Calculated properties

compound  theory  remark  result
NbN (100) [Fm-3m]/SrTiO3 (100) [Pm-3m] junction  r2SCAN+rVV10  -  shortest distance across the interface 2.08 Å; interface dipole Δ -0.629 eV
YIr2 (110) [Fd-3m]/Cu2GeS3 (010) [Cc] junction  r2SCAN+rVV10  -  shortest distance across the interface 2.23 Å; interface dipole Δ -0.494 eV
BaZrO3 (110) [Pm-3m]/BaSiO3 (001) [P212121] heterojunction  r2SCAN+rVV10 with HSE06 band edges  -  valence-band edge of the film above that of the substrate 0.707 eV; conduction-band edge of the film above that of the substrate -1.07 eV
AlInN2 (100) [Pmc21] [wurtzite (11-20)] contacted by YSi2 (001) [I41/amd]  r2SCAN+rVV10 with HSE06 band edges  this method failed a lab check: a barrier's change between two metals on one substrate  n-type Schottky barrier height 0.426 eV; p-type Schottky barrier height 2.09 eV
SrTl (110) [Pm-3m]/Al2TiO5 (010) [Cmcm] junction  r2SCAN+rVV10  this method failed a lab check: work of separation  interface separation energy 1.03 J/m^2
Pm-3m TmIn3(100) on Fd-3m C(100)  r2SCAN+rVV10 with HSE06 band edges  this method failed a lab check: a barrier's change between two metals on one substrate; 4f levels left out  n-type Schottky barrier height 4.44 eV; p-type Schottky barrier height 0.870 eV
InGaN2 (010) [Pmc21] [wurtzite (10-10)] contacted by LuMg (100) [Pm-3m]  r2SCAN+rVV10 with HSE06 band edges  this method failed a lab check: a barrier's change between two metals on one substrate  n-type Schottky barrier height -0.401 eV; p-type Schottky barrier height 2.00 eV
Cmcm ScGe2(021) on R3m InGaZnO4(11-20)  r2SCAN+rVV10  -  shortest distance across the interface 1.95 Å; interface dipole Δ 0.475 eV